Calculated properties

Compound	Symmetry	System	Method	Remark	Result
hexagonal NaSrSb (sodium strontium antimonide)	P6₃/mmc, no. 194	+1% uniaxial deformation along [1-100], cell otherwise fixed	SCAN+rVV10	-	strain energy per atom 0.477 meV per atom; longitudinal stress in uniaxial tension (+) or compression (−) 0.513 GPa
Mg2GeSe4	Fd-3m	-0.75% biaxial strain in the (001) plane	LC-ωPBE	-	strain energy per atom 0.863 meV per atom; average in-plane stress (tensile positive) -0.697 GPa
triclinic C₁₄H₁₂O₈S₄	P-1, no. 2	+1.2% [100] uniaxial strain	PET-OMat-S+D3(BJ) (machine-learned potential)	-	strain energy per atom 0.033 meV per atom; longitudinal stress in uniaxial tension (+) or compression (−) 0.088 GPa
Fe5Co2	C2/m	+1.5% uniaxial strain along [010]	EAM (force field)	-	strain energy per atom 0.764 meV per atom; longitudinal stress in uniaxial tension (+) or compression (−) 1.440 GPa
SiC2N4	Pn-3m	+3.6% biaxial strain in the (111) plane, other dimensions held	SevenNet-0 (machine-learned potential)	-	strain energy per atom 31.21 meV per atom; average in-plane stress (tensile positive) 6.361 GPa
C54-titanium disilicide	-	under +0.75% shear between [100] and [001]	PET-OMat-S (machine-learned potential)	-	strain energy per atom 0.273 meV per atom; tangential stress 0.796 GPa
orthorhombic intermetallic NaCa₂Ga₄	Immm, no. 71	-2.25% biaxial strain parallel to (100)	MACE-MPA-0 (machine-learned potential)	doubtful: it relaxed to a cell whose proportions differ from the given one's by over 8%	strain energy per atom 4.211 meV per atom; average in-plane stress (tensile positive) -1.101 GPa
rhombohedral ordered Hg₀.₂₅Zn₀.₇₅S₀.₇₅Te₀.₂₅	R3m, no. 160	+1.6% biaxial strain parallel to (0001)	DFT (r2SCAN)	-	strain energy per atom 3.945 meV per atom; average in-plane stress (tensile positive) 1.733 GPa
orthorhombic CsLaCdTe₃ (cesium lanthanum cadmium telluride)	Cmcm, no. 63	-0.75% [100] uniaxial strain	DFT (r2SCAN)	-	strain energy per atom 0.314 meV per atom; longitudinal stress in uniaxial tension (+) or compression (−) -0.288 GPa
monoclinic ordered Hf₀.₇₅Zr₀.₂₅PdGe	Cm, no. 8	-1% [100] uniaxial strain	PET-OMat-S (machine-learned potential)	-	strain energy per atom 0.753 meV per atom; longitudinal stress in uniaxial tension (+) or compression (−) -1.316 GPa
cubic Lu₃ScSb₄ (lutetium scandium antimonide)	Pm-3m, no. 221	-1.5% [111] uniaxial strain	DFT (r2SCAN)	doubtful	strain energy per atom 0.438 meV per atom
rhombohedral NaBiTi₂O₆ (sodium bismuth titanate)	R3, no. 146	+2.4% biaxial strain parallel to (0001)	DFT (r2SCAN)	-	strain energy per atom 12.92 meV per atom; average in-plane stress (tensile positive) 7.362 GPa